Compound	Case	Method	Remark	Formation energy of the added O (relative to O2 at 0 K, uncorrected) [eV]
ferroelectric Pca2_1 Hf0.5Zr0.5O2(001) film sandwiched between Ti-terminated TiN(111) electrodes under short-circuit conditions	8 cation planes thick, ordered alloy, rock-salt TiN strained to fit the film, abrupt single-domain model, polarization counted from cubic fluorite, polarized from bottom to top, with one added O atom between cation planes 1 and 2 from the bottom, one per 79 Å², neutral cell	spin-polarized r²SCAN+rVV10 on geometries relaxed without spin	not checked against measurements; the film became distorted at an interface	-2.69